With GFN1-xTB (tight binding), we obtain for WSi3C4 in #38 a V/N of 12.0 Å^3/atom.
Calculations on Hf2TiSiO8 in #35 with PET-OMat-S (machine-learned potential) yield a V/N of 11.0 Å^3/atom.